Relaxed structures from a DFT study of interstitial Cl near the interface of amorphous HfO2 on amorphous In3GaZn2O8

They can include metastable forms and reference structures, such as a clean host or a free molecule. Learned potentials proposed many of the starting structures, and made any amorphous part.

A periodic cell (ClGa10Hf40In30O160Zn20, charge +1), relaxed in r2SCAN:
261
Lattice="11 0 0 0 11 0 0 0 26.6804" pbc="T T T"
O 7.891 0.968 0.039
In 1.733 9.185 0.232
O 4.246 5.596 0.259
O 4.325 0.13 0.559
Cl 6.607 7.154 0.607
O 3.471 8.198 0.677
Ga 0.829 4.097 0.757
O 10.488 5.492 0.937
In 9.614 1.905 0.954
Zn 4.853 1.916 1.085
O 0.327 7.83 1.147
O 7.084 5.15 1.359
O 7.545 9.713 1.45
In 9.823 9.437 1.821
O 0.863 10.284 1.822
O 0.499 2.706 1.991
O 1.939 5.074 1.97
In 3.696 6.497 2.04
In 4.562 9.614 1.991
Zn 7.267 0.499 2.184
In 8.86 5.34 2.391
Ga 0.724 6.467 2.404
O 9.305 0.434 2.506
In 1.732 1.057 2.464
O 3.47 2.24 2.509
Zn 5.933 4.11 2.459
O 8.897 7.543 2.461
O 6.255 2.226 2.577
Zn 7.076 8.278 2.706
O 9.036 3.24 2.775
O 5.122 7.814 3.018
O 2.132 7.35 3.233
O 3.079 10.513 3.239
Zn 2.987 3.909 3.365
O 4.618 5.068 3.44
O 5.817 10.691 3.444
O 10.604 5.784 3.713
Zn 4.418 1.025 3.841
In 1.621 9.191 3.902
Zn 7.693 2.455 3.986
In 10.922 3.554 4.021
O 10.471 9.221 3.995
O 0.656 1.392 4.32
O 7.865 5.661 4.289
In 9.932 0.192 4.588
In 9.303 7.419 4.602
O 7.239 8.194 4.717
In 5.648 6.578 4.754
O 1.844 3.901 4.898
O 7.97 0.717 4.957
In 6.588 10.013 5.356
O 3.552 1.417 5.481
O 7.003 3.107 5.698
O 9.734 3.669 5.693
O 3.798 6.873 5.823
Ga 8.036 4.673 5.877
O 1.866 9.112 5.95
In 1.575 1.409 6.252
In 2.568 5.235 6.337
O 6.268 5.512 6.392
O 4.729 9.714 6.377
O 10.73 0.13 6.548
O 9.818 8.007 6.513
Ga 3.402 8.426 6.714
Ga 4.233 0.436 6.903
Zn 5.454 3.567 6.907
In 7.617 1.459 7.006
Zn 0.257 9.221 7
O 7.472 10.37 7.207
O 5.559 1.558 7.441
O 8.75 5.37 7.468
O 0.94 5.614 7.494
O 3.784 4.174 7.573
In 10.508 4.045 7.713
O 2.685 0.384 7.851
Ga 9.092 7.125 7.921
O 0.853 2.389 7.954
O 9.073 2.347 8.116
Zn 6.446 6.027 8.207
O 3.005 8.1 8.513
In 10.339 0.617 8.588
O 7.501 7.621 8.731
O 6.344 4.038 8.801
O 0.514 9.769 8.884
Zn 1.365 6.721 9.044
In 7.021 9.724 9.116
O 10.343 7.067 9.268
Zn 2.083 2.095 9.422
Zn 5.412 1.325 9.463
In 2.62 9.97 9.491
In 4.351 4.448 9.622
O 4.908 10.406 9.59
O 7.282 1.165 9.708
O 9.069 10.058 9.73
In 8.013 3.36 9.795
O 10.02 4.28 9.821
O 5.34 6.382 9.798
O 3.982 2.446 9.916
O 2.667 5.667 10.196
Ga 10.495 8.813 10.284
O 10.441 1.262 10.529
O 2.275 0.551 10.748
In 3.753 7.382 10.671
O 1.247 7.92 10.745
Ga 9.768 5.951 10.791
In 6.981 7.094 11.084
O 6.567 9.109 11.136
O 1.641 3.043 11.195
O 7.977 5.287 11.171
In 8.559 0.583 11.265
O 9.131 7.698 11.344
O 3.454 9.183 11.575
Ga 5.088 10.149 11.582
In 10.603 3.087 11.652
O 8.483 2.708 11.79
Zn 0.752 0.407 11.877
In 3.553 1.969 11.967
O 4.051 4.113 12.067
In 2.038 4.88 12.084
O 10.81 9.713 12.074
O 5.415 0.916 12.214
O 10.858 5.289 12.171
O 5.231 6.849 12.47
In 1.359 8.362 12.793
Zn 8.08 4.264 12.915
O 8.036 10.679 13.016
In 9.126 8.812 13.131
O 10.787 1.521 13.161
Ga 4.974 5.179 13.215
O 2.274 6.512 13.418
O 2.588 1 13.561
O 5.174 9.871 13.638
O 6.397 4.178 13.746
O 1.207 3.917 13.924
O 10.681 7.587 13.928
O 7.664 7.646 13.975
Zn 5.811 8.052 13.955
Hf 6.36 0.424 14.19
Zn 3.371 10.384 14.346
O 9.263 4.641 14.384
Hf 0.068 5.667 14.373
Zn 9.786 0.724 14.701
Hf 1.177 2.057 14.682
O 2.249 8.789 14.697
O 5.216 1.954 15.042
O 4.326 5.324 14.968
O 8.079 0.423 15.376
Hf 3.124 6.979 15.368
O 0.485 10.951 15.362
Zn 8.297 6.731 15.51
O 10.431 2.422 15.678
Hf 5.836 3.921 15.714
O 4.889 7.996 15.663
O 1.524 5.855 15.918
O 5.843 10.765 16.132
O 2.481 2.412 16.198
O 10.026 5.997 16.241
O 7.509 2.822 16.319
O 6.967 5.467 16.348
O 3.113 10.752 16.292
Hf 9.273 3.905 16.378
Hf 1.365 9.748 16.638
Hf 4.352 1.235 16.801
O 7.664 7.972 17.003
Hf 5.829 8.953 17.175
Hf 7.808 0.94 17.291
O 4.701 3.427 17.31
O 2.522 7.843 17.3
O 10.818 8.314 17.361
O 0.132 4.117 17.58
O 9.503 10.687 17.633
Hf 0.639 6.444 17.66
Hf 2.01 3.328 17.885
O 9.236 2.071 18.247
O 8.631 4.653 18.176
O 5.953 1.279 18.253
Hf 7.074 6.019 18.32
Hf 9.05 8.815 18.311
O 5.324 7.379 18.385
O 4.529 9.903 18.519
O 7.256 10.05 18.517
O 1.305 10.675 18.454
O 3.373 1.903 18.644
O 2.208 5.175 18.71
O 0.891 2.14 19.105
Hf 10.495 0.558 19.206
Hf 3.608 8.151 19.293
Hf 5.258 2.978 19.378
Hf 10.047 3.671 19.389
O 6.016 4.799 19.363
O 10.679 5.876 19.479
O 8.344 7.185 19.459
O 1.484 7.708 19.711
Hf 2.526 0.655 20.041
O 10.024 9.473 19.992
Hf 5.975 10.72 20.051
O 6.833 2.314 20.45
Hf 1.553 5.768 20.592
O 3.66 6.607 20.619
O 4.528 1.016 20.69
O 9.809 1.936 20.692
O 8.701 4.483 20.688
O 2.753 9.685 20.688
O 5.163 9.049 20.887
O 0.664 0.176 20.968
O 0.479 4.01 20.999
O 4.316 3.639 21.085
Hf 9.321 6.325 21.085
Hf 0.737 9.074 21.156
O 7.366 10.628 21.472
O 2.315 1.915 21.681
Hf 7.53 3.37 21.916
O 0.132 6.96 21.867
Hf 0.323 2.151 22.022
Hf 4.467 5.445 22.108
O 8.083 7.608 22.079
O 6.479 5.104 22.356
O 2.329 5.572 22.458
Hf 3.978 9.069 22.527
Hf 4.157 2.125 22.599
Hf 8.296 9.499 22.718
O 2.022 8.529 22.773
O 10.307 9.401 22.836
O 8.941 5.35 23.015
O 4.184 0.005 23.065
O 6.207 2.26 23.224
O 4.902 7.267 23.199
O 8.891 2.571 23.267
O 0.47 0.758 23.612
O 4.095 4.029 23.56
Hf 7.337 6.513 23.732
Hf 1.391 6.811 23.702
O 0.44 3.268 23.78
O 7.39 8.558 24.332
O 8.671 10.861 24.361
Hf 9.709 4.191 24.508
O 3.227 1.874 24.579
Hf 7.511 1.655 24.669
O 3.925 9.065 24.723
Hf 10.746 10.244 24.707
O 0.072 5.795 24.859
O 2.865 6.241 24.945
O 5.861 5.75 24.969
O 6.11 0.124 25.099
Hf 4.025 0.029 25.152
Hf 1.113 1.917 25.199
O 0.623 8.322 25.169
O 8.582 6.156 25.397
O 8.056 3.429 25.477
Hf 3.812 4.165 25.529
Hf 4.5 7.247 25.464
O 1.942 10.787 25.575
Hf 7.502 9.9 26.036
O 10.717 0.71 26.173
O 10.607 3.234 26.212
Hf 10.2 7.044 26.184
O 5.292 3.067 26.312
O 2.16 3.401 26.34
Zn 6.711 4.521 26.256
O 9.447 9.076 26.275
O 5.894 8.608 26.548

A periodic cell (ClGa10Hf40In30O160Zn20, net moment 1 μB), relaxed in r2SCAN:
261
Lattice="11 0 0 0 11 0 0 0 26.6804" pbc="T T T"
O 7.878 0.98 0.068
In 1.708 9.183 0.226
O 4.319 5.682 0.335
Cl 6.836 7.252 0.45
O 4.045 0.24 0.568
Ga 0.836 4.099 0.728
O 3.403 8.162 0.715
O 10.478 5.488 0.934
In 9.633 1.901 0.958
Zn 4.783 1.957 1.042
O 0.304 7.828 1.144
O 7.109 4.822 1.448
O 7.639 9.717 1.484
In 9.821 9.431 1.826
O 0.869 10.272 1.832
In 4.576 9.629 1.914
O 0.531 2.692 1.955
O 1.928 5.068 1.975
In 3.674 6.494 2.113
Zn 7.288 0.489 2.199
In 1.782 1.043 2.42
In 8.831 5.311 2.392
Ga 0.692 6.456 2.395
O 9.335 0.446 2.519
O 3.464 2.286 2.516
O 8.909 7.51 2.479
Zn 5.853 4.035 2.555
Zn 7.067 8.224 2.642
O 6.173 2.131 2.674
O 9.079 3.202 2.824
O 5.149 7.779 2.988
O 3.113 10.507 3.231
O 2.087 7.325 3.273
Zn 2.935 3.906 3.398
O 5.835 10.619 3.412
O 4.575 5.046 3.52
O 10.598 5.747 3.713
Zn 4.5 1.054 3.791
In 1.636 9.204 3.884
Zn 7.703 2.433 3.982
In 10.917 3.534 4.014
O 10.48 9.216 4
O 0.689 1.385 4.294
O 7.872 5.647 4.312
In 9.959 0.195 4.576
In 9.308 7.408 4.598
O 7.246 8.169 4.707
In 5.679 6.568 4.752
O 7.981 0.693 4.955
O 1.827 3.85 4.965
In 6.599 9.988 5.33
O 3.602 1.424 5.439
O 7.019 3.091 5.699
O 9.752 3.663 5.714
O 3.821 6.87 5.832
Ga 8.052 4.656 5.885
O 1.878 9.104 5.94
In 1.616 1.483 6.212
In 2.586 5.241 6.341
O 6.268 5.489 6.402
O 4.744 9.709 6.375
O 10.755 0.151 6.537
O 9.828 8.006 6.511
Ga 3.413 8.427 6.703
Ga 4.25 0.439 6.865
Zn 5.464 3.559 6.903
In 7.633 1.438 6.993
Zn 0.266 9.237 6.976
O 7.468 10.353 7.197
O 5.573 1.552 7.441
O 8.752 5.37 7.479
O 0.955 5.618 7.498
O 3.786 4.156 7.577
In 10.519 4.05 7.713
O 2.703 0.413 7.821
O 0.865 2.397 7.949
Ga 9.097 7.129 7.916
O 9.074 2.337 8.121
Zn 6.463 6.02 8.206
O 3.018 8.107 8.51
In 10.372 0.627 8.575
O 7.507 7.621 8.735
O 6.35 4.031 8.811
O 0.532 9.769 8.874
Zn 1.368 6.724 9.044
In 7.032 9.731 9.114
O 10.343 7.066 9.268
Zn 5.416 1.321 9.45
Zn 2.1 2.106 9.41
In 2.64 9.994 9.457
In 4.361 4.449 9.621
O 4.906 10.406 9.594
O 7.284 1.14 9.715
O 9.086 10.055 9.723
In 8.022 3.348 9.792
O 10.026 4.277 9.821
O 5.348 6.383 9.793
O 3.994 2.447 9.919
O 2.679 5.668 10.194
Ga 10.507 8.814 10.276
O 10.453 1.262 10.521
In 3.758 7.394 10.647
O 2.282 0.556 10.734
O 1.244 7.904 10.744
Ga 9.772 5.95 10.79
In 6.987 7.095 11.078
O 6.571 9.112 11.132
O 1.649 3.046 11.189
O 7.982 5.285 11.172
In 8.578 0.573 11.262
O 9.134 7.697 11.345
O 3.451 9.182 11.572
Ga 5.088 10.149 11.582
In 10.611 3.087 11.652
O 8.489 2.702 11.786
Zn 0.765 0.406 11.871
In 3.557 1.971 11.965
O 4.057 4.114 12.07
In 2.044 4.882 12.08
O 10.819 9.713 12.067
O 5.415 0.915 12.219
O 10.864 5.287 12.167
O 5.241 6.848 12.468
In 1.369 8.361 12.785
Zn 8.081 4.258 12.914
O 8.05 10.679 13.019
In 9.134 8.809 13.131
O 10.79 1.517 13.155
Ga 4.98 5.181 13.216
O 2.27 6.506 13.421
O 2.585 0.995 13.552
O 5.177 9.867 13.631
O 6.401 4.178 13.752
O 1.209 3.91 13.921
O 10.69 7.586 13.922
O 7.671 7.651 13.985
Zn 5.817 8.049 13.956
Hf 6.357 0.426 14.193
Zn 3.374 10.382 14.341
O 9.271 4.633 14.378
Hf 0.074 5.666 14.373
Zn 9.783 0.718 14.694
Hf 1.177 2.052 14.684
O 2.254 8.787 14.687
O 5.215 1.953 15.046
O 4.323 5.324 14.966
O 8.074 0.436 15.377
Hf 3.122 6.981 15.369
O 0.478 10.939 15.352
Zn 8.297 6.732 15.523
O 10.432 2.414 15.673
Hf 5.831 3.925 15.725
O 4.888 7.994 15.659
O 1.526 5.852 15.921
O 5.835 10.757 16.12
O 2.473 2.412 16.2
O 10.03 5.997 16.231
O 7.508 2.832 16.32
O 3.103 10.756 16.279
Hf 9.281 3.903 16.374
O 6.95 5.479 16.352
Hf 1.36 9.747 16.642
Hf 4.346 1.23 16.805
O 7.664 7.97 17.01
Hf 5.826 8.951 17.175
Hf 7.808 0.95 17.296
O 4.686 3.425 17.311
O 2.512 7.848 17.29
O 10.811 8.315 17.361
O 0.137 4.12 17.575
O 9.496 10.693 17.637
Hf 0.646 6.449 17.672
Hf 2.016 3.333 17.893
O 5.949 1.279 18.244
O 9.238 2.083 18.236
O 8.637 4.668 18.159
Hf 7.077 6.021 18.33
Hf 9.048 8.818 18.321
O 5.319 7.378 18.383
O 1.297 10.689 18.442
O 4.521 9.911 18.495
O 7.251 10.053 18.513
O 3.369 1.896 18.644
O 2.202 5.18 18.722
O 0.89 2.15 19.111
Hf 10.494 0.564 19.207
Hf 3.613 8.156 19.31
Hf 5.254 2.971 19.392
Hf 10.048 3.687 19.389
O 6.012 4.79 19.351
O 10.675 5.884 19.48
O 8.334 7.196 19.477
O 1.483 7.711 19.707
O 10.033 9.478 19.983
Hf 5.97 10.717 20.049
Hf 2.521 0.656 20.053
O 6.839 2.296 20.438
Hf 1.545 5.78 20.617
O 3.648 6.609 20.639
O 4.524 1.012 20.687
O 9.798 1.95 20.685
O 8.68 4.495 20.658
O 2.741 9.686 20.681
O 5.146 9.036 20.833
O 0.654 0.178 20.968
O 0.468 4.024 21.001
O 4.317 3.63 21.096
Hf 9.318 6.328 21.107
Hf 0.727 9.069 21.171
O 7.352 10.595 21.478
O 2.31 1.909 21.687
Hf 7.552 3.35 21.91
O 0.134 6.965 21.872
Hf 0.311 2.155 22.027
Hf 4.459 5.434 22.136
O 8.082 7.609 22.116
O 6.47 5.059 22.361
O 2.329 5.565 22.484
Hf 3.996 9.023 22.518
Hf 4.159 2.099 22.623
O 2.027 8.51 22.758
O 10.274 9.408 22.848
Hf 8.255 9.502 22.773
O 8.917 5.327 22.981
O 4.222 10.956 23.046
O 5.021 7.261 23.114
O 6.215 2.253 23.201
O 8.906 2.564 23.261
O 0.414 0.78 23.607
O 4.08 4.007 23.583
Hf 7.266 6.495 23.71
O 0.447 3.283 23.766
Hf 1.451 6.816 23.764
O 7.27 8.562 24.369
O 8.626 10.865 24.384
O 3.189 1.778 24.537
Hf 9.699 4.205 24.498
Hf 7.499 1.668 24.685
O 3.879 9.007 24.672
Hf 10.743 10.241 24.726
O 0.101 5.785 24.872
O 5.806 5.729 24.987
O 2.976 6.333 24.973
O 6.067 0.218 25.128
Hf 1.12 1.927 25.171
O 0.606 8.298 25.164
Hf 4.006 10.97 25.15
O 8.598 6.131 25.327
O 8.034 3.457 25.446
Hf 3.854 4.303 25.545
O 1.871 10.706 25.483
Hf 4.618 7.36 25.645
Hf 7.445 9.897 26.074
O 10.733 0.72 26.185
O 10.601 3.237 26.197
Hf 10.18 7.045 26.172
O 9.443 9.077 26.24
O 5.26 3.11 26.311
O 2.175 3.479 26.267
Zn 6.718 4.556 26.307
O 5.587 9.139 26.621

A periodic cell (ClGa10Hf40In30O160Zn20, charge +1), relaxed in r2SCAN:
261
Lattice="11 0 0 0 11 0 0 0 26.6804" pbc="T T T"
O 7.964 0.963 0.035
Cl 6.332 7.732 0.073
O 4.439 5.381 0.212
O 3.307 7.762 0.23
In 1.597 9.268 0.206
O 3.689 9.19 0.487
O 4.087 0.46 0.644
Ga 0.91 4.11 0.729
In 9.674 1.909 0.949
O 10.525 5.492 0.905
Zn 4.947 2.091 1.1
O 0.338 7.858 1.148
O 6.845 9.922 1.378
O 7.052 5.334 1.568
O 2.023 5.135 1.899
In 3.865 6.471 1.92
In 9.944 9.443 1.857
O 0.957 10.335 1.902
O 0.591 2.727 1.984
Zn 7.295 0.583 2.224
In 4.755 9.941 2.168
O 8.849 7.653 2.342
In 1.907 1.135 2.427
In 8.913 5.356 2.369
Ga 0.84 6.515 2.385
Zn 7.023 8.157 2.448
O 9.273 0.352 2.469
O 6.377 2.323 2.525
O 3.599 2.409 2.597
Zn 6.017 4.18 2.608
O 9.133 3.236 2.776
O 5.136 7.889 2.897
O 2.282 7.463 3.059
Zn 3.009 4.051 3.385
O 3.155 10.662 3.386
O 4.656 5.168 3.492
O 10.651 5.884 3.647
O 5.855 10.964 3.696
In 1.729 9.233 3.886
Zn 4.442 1.252 3.999
Zn 7.785 2.489 4.005
In 10.969 3.583 4.022
O 10.543 9.215 3.996
O 0.716 1.433 4.312
O 7.978 5.721 4.302
In 10.019 0.206 4.566
In 9.284 7.479 4.554
O 7.226 8.259 4.608
In 5.654 6.694 4.74
O 1.847 4.05 4.876
O 8.101 0.782 4.988
In 6.656 10.044 5.404
O 3.558 1.567 5.625
O 7.022 3.159 5.682
O 9.768 3.715 5.689
O 3.814 6.949 5.819
Ga 8.066 4.728 5.879
O 1.884 9.13 5.945
In 1.576 1.38 6.286
In 2.598 5.304 6.356
O 6.3 5.584 6.355
O 4.765 9.756 6.422
O 9.799 8.025 6.493
O 10.763 0.129 6.552
Ga 3.424 8.485 6.742
Zn 5.475 3.597 6.896
Ga 4.261 0.473 6.961
In 7.656 1.506 6.994
Zn 0.263 9.21 6.987
O 7.538 10.41 7.231
O 5.608 1.591 7.458
O 8.76 5.374 7.497
O 0.958 5.639 7.509
O 3.827 4.245 7.572
In 10.535 4.062 7.715
O 2.697 0.362 7.88
Ga 9.094 7.14 7.912
O 0.869 2.399 7.968
O 9.106 2.366 8.121
Zn 6.438 6.051 8.187
O 3.013 8.11 8.527
In 10.338 0.612 8.593
O 7.502 7.645 8.723
O 6.358 4.062 8.791
O 0.51 9.763 8.882
Zn 1.37 6.737 9.061
In 7.03 9.746 9.123
O 10.34 7.084 9.267
Zn 2.084 2.093 9.438
Zn 5.442 1.357 9.487
In 2.612 9.966 9.515
In 4.363 4.457 9.626
O 4.934 10.434 9.588
O 7.308 1.195 9.723
O 9.072 10.071 9.748
In 8.031 3.382 9.785
O 10.043 4.293 9.827
O 5.346 6.393 9.79
O 3.986 2.456 9.917
O 2.673 5.672 10.21
Ga 10.49 8.82 10.288
O 10.46 1.265 10.531
In 3.764 7.38 10.686
O 2.281 0.555 10.765
Ga 9.775 5.959 10.788
O 1.242 7.928 10.757
In 6.986 7.099 11.067
O 6.568 9.11 11.143
O 1.645 3.044 11.208
O 7.982 5.294 11.163
In 8.576 0.603 11.277
O 9.132 7.702 11.347
O 3.46 9.191 11.561
Ga 5.091 10.159 11.572
In 10.61 3.092 11.655
O 8.496 2.725 11.784
Zn 0.756 0.406 11.893
In 3.551 1.971 11.979
O 4.046 4.11 12.076
In 2.036 4.88 12.091
O 10.804 9.714 12.088
O 5.413 0.919 12.217
O 10.857 5.3 12.177
O 5.228 6.838 12.463
In 1.335 8.349 12.806
Zn 8.069 4.27 12.903
O 8.03 10.687 13.014
In 9.111 8.815 13.134
O 10.763 1.515 13.163
Ga 4.971 5.175 13.22
O 2.281 6.51 13.419
O 2.567 0.999 13.569
O 5.154 9.868 13.632
O 6.389 4.16 13.737
O 1.178 3.906 13.927
O 10.659 7.577 13.941
Zn 5.796 8.051 13.938
O 7.648 7.644 13.97
Hf 6.346 0.407 14.193
Zn 3.349 10.376 14.347
O 9.237 4.638 14.385
Hf 0.038 5.651 14.375
Zn 9.754 0.713 14.695
Hf 1.145 2.046 14.69
O 2.229 8.777 14.705
O 5.189 1.931 15.03
O 4.317 5.303 14.975
O 8.064 0.354 15.388
Hf 3.107 6.956 15.368
O 0.458 10.943 15.359
Zn 8.271 6.709 15.497
O 4.87 7.978 15.642
O 10.386 2.406 15.682
Hf 5.825 3.883 15.702
O 1.491 5.843 15.91
O 5.811 10.743 16.127
O 2.444 2.409 16.21
O 7.493 2.767 16.313
O 6.981 5.411 16.344
O 9.992 5.97 16.257
O 3.077 10.742 16.294
Hf 9.23 3.893 16.382
Hf 1.328 9.73 16.63
Hf 4.331 1.212 16.797
O 7.638 7.926 16.997
Hf 5.807 8.921 17.162
Hf 7.789 0.888 17.298
O 4.717 3.379 17.304
O 2.508 7.819 17.299
O 10.796 8.283 17.348
O 0.073 4.066 17.593
O 9.494 10.643 17.643
Hf 0.602 6.409 17.656
Hf 1.945 3.274 17.911
O 8.576 4.589 18.203
O 5.931 1.227 18.255
O 9.182 2 18.318
Hf 7.036 5.986 18.32
Hf 9.029 8.768 18.304
O 5.296 7.34 18.356
O 4.501 9.857 18.508
O 7.236 10.004 18.49
O 1.27 10.639 18.453
O 3.345 1.863 18.639
O 2.162 5.135 18.675
O 0.834 2.083 19.138
Hf 10.449 0.499 19.248
Hf 3.564 8.108 19.256
Hf 5.252 2.941 19.362
Hf 9.992 3.622 19.412
O 5.962 4.788 19.385
O 10.632 5.844 19.473
O 8.307 7.139 19.454
O 1.441 7.671 19.694
Hf 2.505 0.589 20.022
O 10.005 9.418 19.989
Hf 5.96 10.675 20.035
O 6.794 2.268 20.468
O 3.627 6.536 20.536
Hf 1.525 5.739 20.565
O 4.495 0.922 20.694
O 8.687 4.428 20.744
O 2.732 9.622 20.688
O 9.762 1.909 20.788
O 5.167 9.01 20.888
O 0.648 0.119 20.972
O 4.242 3.541 21.017
O 0.475 3.981 20.968
Hf 9.294 6.284 21.086
Hf 0.714 9.025 21.173
O 7.384 10.617 21.411
O 2.303 1.85 21.656
O 0.11 6.91 21.872
Hf 0.356 2.145 22.005
Hf 7.507 3.281 21.965
Hf 4.459 5.337 21.976
O 8.083 7.598 22.062
O 6.476 5.041 22.286
O 2.317 5.541 22.409
Hf 3.969 9.038 22.507
Hf 4.143 2.019 22.59
Hf 8.271 9.512 22.705
O 2.018 8.453 22.793
O 10.291 9.38 22.803
O 8.929 5.351 23.06
O 4.864 7.141 23.087
O 4.121 10.956 23.117
O 6.118 2.232 23.235
O 4.043 3.961 23.466
O 0.407 0.767 23.597
O 8.655 2.635 23.557
Hf 7.321 6.492 23.672
Hf 1.354 6.724 23.686
O 0.366 3.247 23.764
O 7.267 8.58 24.259
O 8.66 10.759 24.389
O 3.252 1.838 24.607
Hf 9.648 4.177 24.606
O 4.111 8.967 24.641
Hf 10.675 10.259 24.665
O 5.875 5.571 24.834
O 0.014 5.791 24.879
O 2.836 6.022 24.902
Hf 7.181 1.952 25.005
O 6.028 0.136 25.239
Hf 1.123 1.905 25.178
Hf 4.475 7.049 25.199
O 0.51 8.311 25.153
Hf 3.967 10.919 25.258
Hf 3.921 3.987 25.439
O 8.505 6.235 25.426
O 1.9 10.704 25.419
O 8.1 3.584 25.832
Hf 7.472 9.924 25.973
O 5.522 2.878 26.072
O 10.796 0.669 26.225
O 10.687 3.204 26.212
Hf 10.154 7.053 26.211
O 2.23 3.363 26.328
Zn 6.796 4.924 26.43
O 9.362 9.1 26.437
